ordered ZrPtSi₀.₅Ge₁.₅ (#25) by PBE (remark: doubtful: it includes the strain energy of another functional's geometry) -> ΔE_mix vs. Pmma ZrPtSi₂ and Pmma ZrPtGe₂ 4.459 meV atom⁻¹